Calculated properties

Ag8Te3Se [P1]; r²SCAN with spin–orbit coupling (remark: The undoped crystal's own electrons and holes change the coefficient by 10 μV/K or more up to 10¹⁹ per cm³ at 600 K and up to 10²⁰ at 900 K, and the second set's often at heavier doping and lower temperature too. Those values, of which some even have their sign reversed, hang on the gap, and on giving electrons and holes the same relaxation time. r2SCAN usually makes a gap too narrow. HSE06 gives these bands a gap of 0.56 eV); undoped σ/τ along the least conducting axis at 300 K: 0.0044 ×10¹⁸ per Ω m s; undoped σ/τ along the least conducting axis at 600 K: 0.21 ×10¹⁸ per Ω m s; undoped σ/τ along the least conducting axis at 900 K: 0.88 ×10¹⁸ per Ω m s
Hg2KO2I [P6222], 300 K; r²SCAN+rVV10; median group velocity v_g of the heat carriers in the direction of maximum thermal conductivity: 1.2 km/s; median phonon scattering time for heat-carrying modes in the direction of best heat conduction: 3.8 ps
rock-salt ScP [Fm-3m]; r²SCAN with spin–orbit coupling (remark: The undoped crystal's own electrons and holes change the coefficient by 10 μV/K or more up to 10²¹ per cm³ at 300 K, up to 10²¹ at 600 K and up to 10²¹ at 900 K, and the second set's often at heavier doping and lower temperature too. Those values, of which some even have their sign reversed, hang on the overlap, and on giving electrons and holes the same relaxation time. r2SCAN can close a real gap. HSE06 gives these bands no gap); thermopower of the undoped material at 300 K assuming DOS-proportional scattering: -2 uV/K; thermopower of the undoped material at 600 K assuming DOS-proportional scattering: -4 uV/K; thermopower of the undoped material at 900 K assuming DOS-proportional scattering: -6 uV/K
CrCu2S4 [P-42m]; r²SCAN+rVV10 and r²SCAN; elastic stiffness C11: 119 GPa; elastic stiffness C12: 18.2 GPa; elastic stiffness C13: 9.3 GPa; elastic stiffness C33: 34.2 GPa; elastic stiffness C44: 8.3 GPa; elastic stiffness C66: 19.9 GPa
EuNaAsS4 [Ama2]; PBEsol+U (remark: signs depend on the cell's orientation); piezoelectric stress constant (e15): 0.44 C/m2; piezoelectric stress constant (e24): -0.20 C/m2; piezoelectric stress constant (e31): 0.39 C/m2; piezoelectric stress constant (e32): -0.15 C/m2; piezoelectric stress constant (e33): -0.31 C/m2
VSbO4 [I41md]; r²SCAN+U and HSE06; high-frequency dielectric constant: 4.55; lattice contribution to the static dielectric constant: 7.58; refractive index (RI): 2.13; birefringence Δn: 0.095; reflectivity below the band gap: 0.131; optical polarizability: 8.57 Å³ per formula unit
chalcopyrite CuBSe2; r²SCAN with spin–orbit coupling; 900 K thermoelectric power (TEP) without doping: -310 uV/K
BeCdTe2 [Pmn21]; r²SCAN+rVV10 and r²SCAN; maximum thickness-shear electromechanical coupling coefficient k²: 0.1 %; maximum e_31,f of a clamped film: 0.08 C/m2; largest energy harvesting figure of merit e_31,f²/ε: 0.08 GPa
PtNa2C2 [P-3m1]; r2SCAN meta-GGA; NN C–C separation: 1.26 Å; minimum Pt–C interatomic distance: 1.96 Å; minimum Na–C interatomic distance: 2.65 Å
InZn2AgS4 [I-42m], free holes; r²SCAN with spin–orbit coupling; (S²σ/τ)_max at T = 300 K: 18 ×10¹⁰ W/(m K² s); (S²σ/τ)_max at T = 600 K: 51 ×10¹⁰ W/(m K² s); (S²σ/τ)_max at T = 900 K: 72 ×10¹⁰ W/(m K² s)
SrHI [P4/nmm], 300 K; r²SCAN+rVV10; heat-carrier mean free path (median): 12 nm; median speed of heat-carrying phonons: 1.7 km/s; median lifetime of the phonons responsible for heat conduction: 7.3 ps
ScGa7N8 [Cm]; r2SCAN meta-GGA; ε_s: 10.5
Mg2Ca2As2O [I4/mmm], conduction electrons; HSE06 with spin–orbit coupling; S at carrier concentration 1e+18 cm⁻³ and T = 300 K: -352 uV/K; S at carrier concentration 1e+19 cm⁻³ and T = 300 K: -167 uV/K; S at carrier concentration 1e+20 cm⁻³ and T = 300 K: -48 uV/K
EuH2 [Pnma]; r2SCAN meta-GGA; energy above the ground-state hull: 0.0 meV per atom; cohesive energy (E_coh): 2.97 eV atom⁻¹; volumetric mass density: 6.38 g/cm³
ordered Mg0.6Hg0.4Se [I-4m2]; r2SCAN meta-GGA (remark: signs depend on the cell's orientation); second-order nonlinear coefficient d31: -39.6 pm/V
In2MgSe4 [R-3m]; HSE06 with spin–orbit coupling; thermoelectric power of the undoped crystal parallel to the a axis at 900 K: -533 uV/K; Seebeck coefficient S_c of the undoped material at 900 K: -690 uV/K